Computed values

compound, space group, theory, mean Bader charge (Sc) [e], mean Bader charge (Ru) [e], mean Bader charge (Rh) [e], mean Bader charge (Sn) [e]
RhRu2Sc4Sn, R-3m, DFT (r2SCAN), 1.51, -1.63, -1.68, -1.11